First-principles data

Formula, Case, Method, Remark, Gibbs energy of the reactant complex relative to the separated reactants (25 °C) [kJ/mol], "Gibbs energy of the second intermediate relative to the separated reactants (adduct, 25 °C) [kJ/mol]"
reaction in which H3PO4 cleaves the B–O bond of the borosilicate glass model fragment B(OH)F-OSi(OH)3 in an aqueous medium, "3 further explicit waters, etchant at 1 mol/L, associative path", ωB97M-V/SMD//B3LYP-D4, this method missed its lab check, 13.9, 22.8